Q: What does r2SCAN+rVV10 give for the (010) 180° domain wall in orthorhombic Pca21 Zr₀.₉₈₂Si₀.₀₁₈O₂ (tetragonal pattern flipped at the wall, polar layers unshifted, local structure as in the Pbca phase, one random solid-solution snapshot, N = 168 sites)?
A: The avg. Zr bond length, mid-domain is 2.160 angstrom, the avg. Si bond length, mid-domain is 1.792 angstrom and the mean Zr bond length at the domain wall is 2.160 angstrom.

Task: estimate the r2SCAN+rVV10 result for the (010) 180° domain wall in orthorhombic Pca21 ZrO₂ (with the tetragonal pattern reversed and the polar layers shifted by half a cell).
Answer: avg. Zr bond length, mid-domain 2.160 angstrom, mean Zr bond length at the domain wall 2.162 angstrom and avg. Zr bond length, DW migration TS 2.236 angstrom